Calculations on BaCdCu4O6 (space group C2/m) with PBEsol+D3(BJ) (remark: doubtful: it includes the strain energy of another functional's geometry) yield an excess enthalpy over a mechanical mixture of Cmmm BaCu2O3 and Cmmm CdCu2O3 of 38.17 meV/atom.